Q: What does PBE give for the (100) surface of ThCr2Si2-type BaPd2As2 in I4/mmm (9.0 Å film)?
A: The electron work function is 3.73 eV.